HSE06 gives Tl9LaTe6 [I4/m] a computed energy gap of 0.8 eV.
PBE predicts that MoCrCl6 [R-3, #148] has a mean atomic volume of 22 A^3/atom.